compound; symmetry; functional; remark; result
HfZrPbSrO₆; I4̄, no. 82; DFT (r2SCAN); doubtful; hole mass (harmonic mean over directions) 1.633 m_e
HfWSe2Te2; P2/m; MACE-MPA-0 (machine-learned potential); -; energy of formation -0.54 eV per atom
Hf₂SiN₄; Imma, no. 74; PET-OMat-S (machine-learned potential); -; lowest optical phonon at the zone centre (negative if imaginary) -156.5 cm⁻¹
La2GaBO6; Fm-3m; DFT (PBE); -; calculated smallest direct gap 3.208 eV